monoclinic Si$_{2}$Se$_{3}$O (space group C2) by r²SCAN => formation enthalpy -1.03 eV per atom
cubic CdSc$_{3}$N (space group Pm$\bar{3}$m) by HSE => calculated E$_{g}$ 0.00 eV
rhombohedral KVCl$_{6}$ (space group R$\bar{3}$) by BEEF-vdW (remark: without LO-TO splitting) => highest Γ-point phonon frequency 331 cm^-1
KBa2AgBr6 (space group R3) by MACE-MPA-0 (machine-learned potential) => G$_{VRH}$ 4.45 GPa, Hill-averaged Young's modulus 12.39 GPa, single-crystal elastic constant C11 25.09 GPa, single-crystal elastic constant C12 16.56 GPa, single-crystal elastic constant C13 16.25 GPa, single-crystal elastic constant C33 23.49 GPa
cubic ordered GaSb$_{0.25}$As$_{0.75}$ (space group P$\bar{4}$3m) by HSE => average volume per atom 24.3 Å^3/atom
rhombohedral ordered Mg$_{0.2}$Hg$_{0.4}$Zn$_{0.4}$S (space group R3m) by vdW-DF => average volume per atom 24.8 Å^3/atom
HfVSe2Te2 (space group P2/m), on the lattice of HfZrSe2Te2 by rVV10 (remark: without LO-TO splitting) => highest Γ-point phonon frequency 202 cm^-1
triclinic LaPtO$_{4}$ (space group P$\bar{1}$), lattice fixed to that of LaNiO$_{4}$ by GGA-PBEsol (remark: without LO-TO splitting) => highest Γ-point phonon frequency 809 cm^-1
trigonal HfSSe (space group P3m1) by r²SCAN+D3(BJ) => average volume per atom 23.8 Å^3/atom
EuSrSb2As2 (space group Pm) by HSE => calculated E$_{g}$ 0.00 eV
monoclinic BaCoIrCu (space group Cm) by r²SCAN => magnetization M 0.45 μB per atom
monoclinic CsKWO$_{2}$F$_{4}$ (space group Cm), biaxial ε$_{∥}$ = +1.5%, (001) plane by HSE06+BSE => binding energy E$_{b}$ of the lowest-energy direct exciton 3.318 eV